At the LAK on r2SCAN geometries level, an O atom (bonded to 1 In and 3 Zn; 2.64 Å from the defect) at interstitial H (charge -1; as a hydroxyl; nearest metals Zn at 2.2 Å, Zn at 2.3 Å, In at 2.5 Å, In at 2.6 Å and In at 2.6 Å) in amorphous InZnO_x (In/Zn = 1/3) (remark: such values missed their lab check; a learned potential made the glass; it may ionize in a larger cell; metals trap two of the electrons, and in HSE06 such forms are almost never as stable as charge +1; includes a lasting rearrangement of the glass) shows a quadrupole coupling C_Q of ¹⁷O of -1.25 MHz.

According to HSE06 on r2SCAN geometries, an O atom (bonded to 4 In; 2.92 Å from the defect) at an O vacancy (charge +2; the missing O was bonded to 4 In; nearest metals In at 2.3 Å, In at 2.5 Å, In at 2.5 Å, In at 2.6 Å and In at 3.1 Å) in a-In2O3 (remark: such values missed their lab check; a learned potential made the glass) has a quadrupole coupling C_Q of ¹⁷O of -2.68 MHz.

At the LAK on r2SCAN geometries level, an O atom (bonded to 1 In and 2 Ga; 2.74 Å from the defect) at interstitial H (charge -1; as H on metal; nearest metals Ga at 1.6 Å, Ga at 2.6 Å, Ga at 3.1 Å, Ga at 3.2 Å and Ga at 3.3 Å) in amorphous In-Ga oxide (In:Ga = 1:5) (remark: such values missed their lab check; a learned potential made the glass; usually not the lowest form at this charge) shows a quadrupole coupling C_Q of ¹⁷O of 4.17 MHz.

At the LAK on r2SCAN geometries level, an O atom (bonded to 1 Ga and 3 Zn; 3.30 Å from the defect) at an O vacancy (charge 0; the missing O was bonded to 1 Ga and 2 Zn; nearest metals Ga at 1.5 Å, Zn at 1.5 Å, Zn at 2.2 Å, Ga at 3.2 Å and Ga at 3.6 Å) in a-InGaZnO4 (remark: such values missed their lab check; a learned potential made the glass) shows a quadrupole coupling C_Q of ¹⁷O of -3.01 MHz.